Simulation summary

TiTaRu2(110) (P4/mmm), film thickness 6.5 Å; PBE (remark: doubtful: it includes the strain energy of another functional's geometry); surface energy γ: 2.3 J m-2
AuCuSn2(11-20) (P-3m1), film thickness 8.5 Å; LDA (remark: doubtful: it includes the strain energy of another functional's geometry); surface energy γ: 1.0 J m-2
VW3 (Cmmm), (010) surface, 6.7 Å film; PET-MAD-S 1.6 (machine-learned potential); surface energy γ: 3.5 J m-2
In2AlSb2As(010) (Imm2), film thickness 13.3 Å; PBE (remark: doubtful: it includes the strain energy of another functional's geometry); surface energy γ: 0.4 J m-2